Simulation summary

MACE-MPA-0 (machine-learned potential) gives Al4AgCuCo2 [C222] an average volume per atom of 13.2 Å^3/atom.